Simulation summary

Crystal, Symmetry, Theory, E_form [eV/atom]
K2Pt2Ge, "P-3m1, trigonal", r²SCAN, -0.3
YAg3Se3, "R-3, rhombohedral", r2SCAN+rVV10, -0.8